Calculated properties

- Mg₃Zn₃S₅Se (010) surface [Cm], thickness t = 11.8 Å: DFT-LDA conduction band minimum below the vacuum level 3.75 eV